Simulation summary

compound, symmetry, system, theory, remark, net magnetic moment μ [μB per atom]
Ca2CuF8(100) surface, No. 12, thickness t = 8.9 Å, DFT (r2SCAN), -, 0.09
ScTiCo8Au2, P-4m2, -, DFT (r2SCAN), doubtful, 0.97
MgMnF4, No. 15, -, DFT (r2SCAN), -, 0.83
Co3Si, I4/mmm, -, DFT (r2SCAN), -, 0.85
ScInCrF6(100) surface, No. 5, thickness t = 8.7 Å, r2SCAN+rVV10, -, 0.44
Cu2Ge3O8, C2/m, -, DFT (r2SCAN), not the ground state, 0.15
FeCo6Ga3(010) surface, No. 11, thickness t = 4.0 Å, vdW-DF-cx, -, 1.05
TaNbCo4Al2, No. 123, -, optPBE-vdW, -, 0.50
YCoRuGe2(100) surface, No. 119, thickness t = 4.0 Å, DFT (r2SCAN), doubtful, 0.33
Ir8Rh, -, "(100)-oriented film, approx. thickness: 8 Å, orientation: {110} (parent cubic basis), substitution: Co for outermost Ir", vdW-DF-cx, -, 0.79
CsTiTeSe, Cc, -, r2SCAN+SOC, -, 0.25
Sn2MnTe4(100) surface, No. 12, thickness t = 20.3 Å, HSE12, -, 0.62